Computed values

| formula | case | functional | remark | result |
|---|---|---|---|---|
| NH2/NH-terminated β-Si3N4(0001) (6.0 and 6.0 nm⁻², respectively) | reaction N-SiH(NMe2)2* + N → N-SiH(NMe2)(NMeCH2)* + NH (hydrogen abstraction by a radical; following N-H* + SiH(NMe2)3 → N-SiH(NMe2)2* + HNMe2; the grafted Si is bonded to one NH of the surface), lateral cell size 1.50 nm² | r2SCAN+rVV10 | - | TS bond length of the new N-H bond 1.29 angstrom; TS bond length of the scissile C-H bond 1.39 angstrom; lower bound on the imaginary barrier frequency ω‡ 1351 1/cm |
| bare tetragonal W2N(001), of the β-Mo2N type | etch step *NH + HF(g) → F (on 1 W) + *NH-H (HF splitting its H-F bond; once the site has reacted with 1 HF), 1.46 nm² cell | r2SCAN+rVV10 | the saddle covers only a later part of the step; the surface is metastable, as it has a lower form | r(N-H) at the TS, bond formed 2.15 angstrom; F-H separation at the saddle point (bond broken in the reaction) 0.96 angstrom; lower-bound estimate of the imaginary harmonic frequency at the transition state 522 1/cm |